Computed values

r2SCAN meta-GGA predicts that Fe$_{2}$MoSi (P4/mmm, no. 123) has an average QTAIM charge of Fe of -0.08 e, an average QTAIM charge of Mo of 0.30 e and an average QTAIM charge of Si of -0.14 e.

r2SCAN meta-GGA predicts that Mg2Au4ZnGe (R-3m) has an average QTAIM charge of Mg of 1.65 e, an average QTAIM charge of Au of -1.00 e, an average QTAIM charge of Zn of 0.54 e and an average QTAIM charge of Ge of 0.16 e.

r2SCAN+rVV10 gives Ag$_{2}$Br$_{6}$Cs$_{2}$Pb (C2/m, no. 12) an average QTAIM charge of Cs of 0.86 e, an average QTAIM charge of Ag of 0.46 e, an average QTAIM charge of Pb of 1.19 e and an average QTAIM charge of Br of -0.64 e.

r2SCAN meta-GGA predicts that AlO$_{6}$PtSr$_{2}$ (R$\bar{3}$m, no. 166) has an average QTAIM charge of Sr of 1.66 e, an average QTAIM charge of Pt of 1.70 e, an average QTAIM charge of Al of 2.59 e and an average QTAIM charge of O of -1.27 e.

r2SCAN meta-GGA gives Al$_{2}$CS (I$\bar{4}$2d, no. 122) an average QTAIM charge of Al of 2.33 e, an average QTAIM charge of C of -2.97 e and an average QTAIM charge of S of -1.70 e.

r2SCAN meta-GGA predicts that Ba2GaRuO6 (Fm-3m) has an average QTAIM charge of Ba of 1.59 e, an average QTAIM charge of Ga of 2.02 e, an average QTAIM charge of Ru of 2.07 e and an average QTAIM charge of O of -1.21 e.

r2SCAN meta-GGA predicts that Nb$_{5}$W$_{2}$ (I4/mmm, no. 139) has an average QTAIM charge of Nb of 0.16 e and an average QTAIM charge of W of -0.40 e.

r2SCAN meta-GGA gives PtAu2Sn2Sb2 (C2/m) an average QTAIM charge of Pt of -0.93 e, an average QTAIM charge of Au of -0.68 e, an average QTAIM charge of Sn of 0.76 e and an average QTAIM charge of Sb of 0.39 e.

r2SCAN meta-GGA gives CeIn$_{2}$Pd (Cmcm, no. 63) an average QTAIM charge of Ce of 1.39 e, an average QTAIM charge of Pd of -1.10 e and an average QTAIM charge of In of -0.14 e.

r2SCAN meta-GGA gives CGaNbV (P$\bar{3}$m1, no. 164) an average QTAIM charge of Nb of 1.23 e, an average QTAIM charge of V of 1.24 e, an average QTAIM charge of Ga of -0.65 e and an average QTAIM charge of C of -1.83 e.

r2SCAN+rVV10 predicts that Ag$_{3}$Bi$_{3}$InSe$_{8}$ (R$\bar{3}$m, no. 166) has an average QTAIM charge of Ag of 0.41 e, an average QTAIM charge of Bi of 1.10 e, an average QTAIM charge of In of 1.22 e and an average QTAIM charge of Se of -0.72 e.

r2SCAN+rVV10 gives C9H11NO5S (P21) an average QTAIM charge of C of 0.19 e, an average QTAIM charge of H of 0.25 e, an average QTAIM charge of O of -1.33 e, an average QTAIM charge of N of -1.14 e and an average QTAIM charge of S of 3.38 e.

r2SCAN meta-GGA predicts that AcBaN$_{4}$Tc (P2$_{1}$/m, no. 11) has an average QTAIM charge of Ba of 1.53 e, an average QTAIM charge of Ac of 2.11 e, an average QTAIM charge of Tc of 1.87 e and an average QTAIM charge of N of -1.38 e.

r2SCAN+rVV10 predicts that Br$_{6}$LiTcTl (P$\bar{3}$1c, no. 163) has an average QTAIM charge of Li of 0.91 e, an average QTAIM charge of Tl of 0.73 e, an average QTAIM charge of Tc of 1.43 e and an average QTAIM charge of Br of -0.51 e.

r2SCAN meta-GGA predicts that Au$_{2}$Ca$_{3}$In$_{3}$ (P$\bar{6}$2m, no. 189) has an average QTAIM charge of Ca of 1.38 e, an average QTAIM charge of Au of -1.38 e and an average QTAIM charge of In of -0.46 e.

r2SCAN meta-GGA gives MgPd$_{4}$Pt$_{3}$ (C2/m, no. 12) an average QTAIM charge of Mg of 1.63 e, an average QTAIM charge of Pd of -0.14 e and an average QTAIM charge of Pt of -0.36 e.

r2SCAN+rVV10 predicts that KLi2CuI4 (I-42m) has an average QTAIM charge of K of 0.83 e, an average QTAIM charge of Li of 0.90 e, an average QTAIM charge of Cu of 0.38 e and an average QTAIM charge of I of -0.75 e.

r2SCAN meta-GGA predicts that HfIrPdZn (I$\bar{4}$m2, no. 119) has an average QTAIM charge of Hf of 1.80 e, an average QTAIM charge of Ir of -1.38 e, an average QTAIM charge of Pd of -0.71 e and an average QTAIM charge of Zn of 0.29 e.

r2SCAN meta-GGA predicts that RhZn$_{2}$Zr (Pmmn, no. 59) has an average QTAIM charge of Zr of 1.57 e, an average QTAIM charge of Rh of -1.20 e and an average QTAIM charge of Zn of -0.19 e.

r2SCAN meta-GGA predicts that Au$_{5}$PdZn$_{6}$ (Cmmm, no. 65) has an average QTAIM charge of Pd of -0.45 e, an average QTAIM charge of Au of -0.63 e and an average QTAIM charge of Zn of 0.60 e.

r2SCAN meta-GGA gives lithium hydrazinium fluoroberyllate (LiBeN$_{2}$H$_{5}$F$_{4}$) (Pna2$_{1}$, no. 33) an average QTAIM charge of Li of 0.91 e, an average QTAIM charge of Be of 1.78 e, an average QTAIM charge of N of -0.78 e, an average QTAIM charge of H of 0.49 e and an average QTAIM charge of F of -0.89 e.

r2SCAN+U gives AuCoNa$_{4}$O$_{5}$ (Cmcm, no. 63) an average QTAIM charge of Na of 0.87 e, an average QTAIM charge of Co of 1.56 e, an average QTAIM charge of Au of 0.97 e and an average QTAIM charge of O of -1.20 e.

r2SCAN meta-GGA predicts that AsLaO$_{3}$ (R3m, no. 160) has an average QTAIM charge of La of 2.22 e, an average QTAIM charge of As of 1.71 e and an average QTAIM charge of O of -1.31 e.

r2SCAN meta-GGA predicts that CoPdSb4 (P2/m) has an average QTAIM charge of Co of -0.27 e, an average QTAIM charge of Pd of -0.55 e and an average QTAIM charge of Sb of 0.20 e.

r2SCAN meta-GGA predicts that B2 GaRu (Pm$\bar{3}$m, no. 221) has an average QTAIM charge of Ru of -0.56 e and an average QTAIM charge of Ga of 0.56 e.

r2SCAN meta-GGA gives Nb$_{2}$TiZn (P4/mmm, no. 123) an average QTAIM charge of Ti of 1.06 e, an average QTAIM charge of Nb of -0.05 e and an average QTAIM charge of Zn of -0.97 e.

r2SCAN+rVV10 gives rock-salt lead telluride an average QTAIM charge of Pb of 0.77 e and an average QTAIM charge of Te of -0.77 e.

r2SCAN meta-GGA predicts that Al$_{2}$As$_{6}$Ca$_{5}$ (Pbam, no. 55) has an average QTAIM charge of Ca of 1.43 e, an average QTAIM charge of Al of 1.92 e and an average QTAIM charge of As of -1.83 e.

r2SCAN+rVV10 gives Bi$_{4}$GeTe$_{7}$ (P$\bar{3}$m1, no. 164) an average QTAIM charge of Bi of 0.76 e, an average QTAIM charge of Ge of 0.48 e and an average QTAIM charge of Te of -0.50 e.

r2SCAN meta-GGA predicts that AuBNb (Cmcm, no. 63) has an average QTAIM charge of Nb of 1.39 e, an average QTAIM charge of Au of -0.55 e and an average QTAIM charge of B of -0.84 e.

r2SCAN+rVV10 gives CaSb$_{2}$Zr (R$\bar{3}$m, no. 166) an average QTAIM charge of Ca of 1.39 e, an average QTAIM charge of Zr of 1.61 e and an average QTAIM charge of Sb of -1.50 e.

r2SCAN meta-GGA predicts that LuPt$_{2}$Th (Amm2, no. 38) has an average QTAIM charge of Lu of 1.71 e, an average QTAIM charge of Th of 1.80 e and an average QTAIM charge of Pt of -1.75 e.